Simulation summary

IrCuGe4 [I4/mcm] by r2SCAN meta-GGA -> plasma energy ħω_p 2.63 eV, root mean square (RMS) electron velocity on the Fermi surface 5.37 ×10⁵ m/s, electrical resistivity times electron MFP 41.4 ×10⁻¹⁶ Ω m², plasma frequency along the direction where it is lowest 1.70 eV, ħω_p (max) 3.88 eV, ρλ product along the best axis 20.7 ×10⁻¹⁶ Ω m²
NbMn₄Ga [F4̄3m] by r2SCAN meta-GGA -> plasma energy ħω_p 2.48 eV, root mean square (RMS) electron velocity on the Fermi surface 1.99 ×10⁵ m/s, electrical resistivity times electron MFP 17.4 ×10⁻¹⁶ Ω m²
Chevrel phase CaMo₆S₈ by r2SCAN meta-GGA -> plasma energy ħω_p 1.53 eV, root mean square (RMS) electron velocity on the Fermi surface 1.56 ×10⁵ m/s, electrical resistivity times electron MFP 35.7 ×10⁻¹⁶ Ω m², plasma frequency along the direction where it is lowest 1.46 eV, ħω_p (max) 1.66 eV, ρλ product along the best axis 29.3 ×10⁻¹⁶ Ω m²
LaYPt₂Ge₄ [Immm] by r2SCAN meta-GGA -> plasma energy ħω_p 3.41 eV, root mean square (RMS) electron velocity on the Fermi surface 5.22 ×10⁵ m/s, electrical resistivity times electron MFP 24.3 ×10⁻¹⁶ Ω m², plasma frequency along the direction where it is lowest 2.45 eV, ħω_p (max) 4.14 eV, ρλ product along the best axis 18.1 ×10⁻¹⁶ Ω m²